Calculations on AgCu2GaTe4 (Fmm2) with r2SCAN yield a V/N of 28 Å³ per atom.
Calculations on ordered Hg0.75Zn0.25Se (Amm2) with PET-MAD-S 1.6 (machine-learned potential) yield a V/N of 28 Å³ per atom.